Calculated properties

Crystal	Case	Theory	WBI(Si–Sn_leaving)	IAO net charge q(Si) of the central atom [e]	IAO partial charge of the leaving tin atom [e]	Wiberg bond order (WBO) of the new silicon–fluorine bond
first reaction intermediate in the aqueous-phase scission of the Si–Sn linkage of SiH2(OH)–SnH3 (modelling SiGeSn) by F⁻	3 further explicit waters, etchant at 1 mol/L, associative path; at this point: adduct	ωB97M-V/SMD//B3LYP-D4	0.91	0.89	0.38	0.37